First-principles data

Within PBEsol, Hf5NbRu6 (Immm) (remark: without LO-TO splitting) is found to have a maximum zone-center phonon frequency (no LO-TO splitting) of 215 1/cm.
Within PET-MAD-S 1.6 (machine-learned potential), La4AgZn2Al (#166) (remark: without LO-TO splitting) is found to have a maximum zone-center phonon frequency (no LO-TO splitting) of 195 1/cm.
ZrTiPdIn (P4mm) was studied in PBEsol (remark: without LO-TO splitting), where its maximum zone-center phonon frequency (no LO-TO splitting) equals 222 1/cm.
Within PBEsol, In2Ga2STe3 (#160) (remark: without LO-TO splitting) is found to have a maximum zone-center phonon frequency (no LO-TO splitting) of 152 1/cm.
TiTaIn2 (P4/mmm) was studied in PBEsol (remark: without LO-TO splitting), where its maximum zone-center phonon frequency (no LO-TO splitting) equals 229 1/cm.
MgRuIrSn (#216) was studied in PET-OMat-S (machine-learned potential) (remark: without LO-TO splitting), where its maximum zone-center phonon frequency (no LO-TO splitting) equals 294 1/cm.
MgYRh4Sb2 (#166) was studied in PBEsol (remark: without LO-TO splitting), where its maximum zone-center phonon frequency (no LO-TO splitting) equals 380 1/cm.
Within SevenNet-0 (machine-learned potential), Mg4Pt2GaGe (#187) (remark: without LO-TO splitting) is found to have a maximum zone-center phonon frequency (no LO-TO splitting) of 278 1/cm.
Within MACE-MPA-0 (machine-learned potential), NiAu4Sn10 (#166) (remark: without LO-TO splitting) is found to have a maximum zone-center phonon frequency (no LO-TO splitting) of 168 1/cm.
Nb2IrCo3 (P63/mmc) was studied in PBEsol (remark: without LO-TO splitting), where its maximum zone-center phonon frequency (no LO-TO splitting) equals 362 1/cm.
Within PBEsol, TiTaO4 (#13) (remark: without LO-TO splitting) is found to have a maximum zone-center phonon frequency (no LO-TO splitting) of 729 1/cm.
Co3Cu2Al8 (Cmmm) was studied in PBEsol (remark: without LO-TO splitting), where its maximum zone-center phonon frequency (no LO-TO splitting) equals 380 1/cm.
ScTi2PtN (I4/mcm) was studied in PBEsol (remark: without LO-TO splitting), where its maximum zone-center phonon frequency (no LO-TO splitting) equals 563 1/cm.
Within EAM (force field), TaW5Mo6 (#71) (remark: without LO-TO splitting) is found to have a maximum zone-center phonon frequency (no LO-TO splitting) of 252 1/cm.
MgRuGa (#38) was studied in PET-MAD-S 1.6 (machine-learned potential) (remark: without LO-TO splitting), where its maximum zone-center phonon frequency (no LO-TO splitting) equals 358 1/cm.
Y2TeS (#160) was studied in PBEsol (remark: without LO-TO splitting), where its maximum zone-center phonon frequency (no LO-TO splitting) equals 313 1/cm.
Ni5Si (#59) was studied in PBEsol (remark: without LO-TO splitting), where its maximum zone-center phonon frequency (no LO-TO splitting) equals 332 1/cm.
MnFe3PtNi3 (#44) was studied in PBEsol (remark: without LO-TO splitting), where its maximum zone-center phonon frequency (no LO-TO splitting) equals 291 1/cm.
Sc5Ir4Pd (P4/mmm) was studied in PBEsol (remark: without LO-TO splitting), where its maximum zone-center phonon frequency (no LO-TO splitting) equals 347 1/cm.
PtPdIn (C2/m) was studied in PBEsol (remark: without LO-TO splitting), where its maximum zone-center phonon frequency (no LO-TO splitting) equals 192 1/cm.
Pb5STe4 (#12) was studied in PBEsol (remark: without LO-TO splitting), where its maximum zone-center phonon frequency (no LO-TO splitting) equals 158 1/cm.
Within PBEsol, Ti3RuPd4 (#123) (remark: without LO-TO splitting) is found to have a maximum zone-center phonon frequency (no LO-TO splitting) of 303 1/cm.
Hf6Fe5Ni (Immm) was studied in SevenNet-0 (machine-learned potential) (remark: doubtful: it relaxed to a cell whose proportions differ from the given one's by over 8%; without LO-TO splitting), where its maximum zone-center phonon frequency (no LO-TO splitting) equals 209 1/cm.
Sc3SbSe2 (#15) was studied in PBEsol (remark: without LO-TO splitting), where its maximum zone-center phonon frequency (no LO-TO splitting) equals 256 1/cm.